## gas-phase reaction Bi(OMe)3 → Bi(OMe)2 + OMe
PBE0-D3(BJ) results
Bi-O distance to the leaving ligand in the reactant: 2.053 Å
total Wiberg-Mayer bond order to the leaving ligand: 0.74
relaxed force constant of the bond that breaks: 268 N/m
Bader charge on the leaving ligand in the reactant: -0.60 e
electronic dissociation energy to unrelaxed fragments: 294 kJ/mol

## gas-phase reaction BiMe2(OH) → BiMe2 + OH
PBE0-D3(BJ) results
Bi-O distance to the leaving ligand in the reactant: 2.086 Å
total Wiberg-Mayer bond order to the leaving ligand: 0.75
relaxed force constant of the bond that breaks: 260 N/m
Bader charge on the leaving ligand in the reactant: -0.61 e
electronic dissociation energy to unrelaxed fragments: 316 kJ/mol

## gas-phase reaction BiCl2(OMe) → BiCl2 + OMe
PBE0-D3(BJ) results
Bi-O distance to the leaving ligand in the reactant: 2.028 Å
total Wiberg-Mayer bond order to the leaving ligand: 0.80
relaxed force constant of the bond that breaks: 295 N/m
Bader charge on the leaving ligand in the reactant: -0.56 e
electronic dissociation energy to unrelaxed fragments: 279 kJ/mol